First-principles data

* rutile SnO2 (P42/mnm), Rh on Sn's site, charge 0, spin 1/2, about D2h symmetry, nucleus: Sn with 6 O at 2.06 to 2.07 Å, 4.76 Å from the atom with the most spin, mean of 4 alike: r2SCAN on HSE06 geometries (remark: the isotropic part lacks core polarization) Fermi contact term of the ¹¹⁹Sn hyperfine interaction 1.92 MHz, anisotropic part (A∥ − a)/2 of the ¹¹⁹Sn hyperfine interaction -0.29 MHz
* cubic diamond (C), Sn_C–Mg_C, charge +2, spin 1, about C3v symmetry, nucleus: Sn with 6 C at 2.01 to 2.29 Å and 1 Mg at 2.25 Å, part of the defect, 2.01 Å from the atom with the most spin: PBEsol on HSE06 geometries (remark: probably depends on the cell's size; the isotropic part lacks core polarization) Fermi contact term of the ¹¹⁹Sn hyperfine interaction 367 MHz, anisotropic part (A∥ − a)/2 of the ¹¹⁹Sn hyperfine interaction 15.7 MHz
* baddeleyite-type HfO2, Sn_Hf–F_O, charge 0, spin 1/2, on the O site with 3 Hf at a mean 2.08 Å, about C1 symmetry, nucleus: Sn with 5 O at 2.05 to 2.32 Å and 1 F at 2.34 Å, part of the defect and with the most spin: HSE06 hybrid DFT (remark: this charge is never the stable one; the isotropic part lacks core polarization) Fermi contact term of the ¹¹⁹Sn hyperfine interaction -25509 MHz, anisotropic part (A∥ − a)/2 of the ¹¹⁹Sn hyperfine interaction -96.4 MHz
* diamond cubic Si (Fd-3m), Sn on Si's site next to interstitial Cr, charge +1, spin 5/2, about C2v symmetry, nucleus: Sn with 4 Si at 2.52 to 2.61 Å and 1 Cr at 2.84 Å, part of the defect, 2.84 Å from the atom with the most spin: PBEsol on HSE06 geometries (remark: the isotropic part lacks core polarization) Fermi contact term of the ¹¹⁹Sn hyperfine interaction 19.9 MHz, anisotropic part (A∥ − a)/2 of the ¹¹⁹Sn hyperfine interaction -17.1 MHz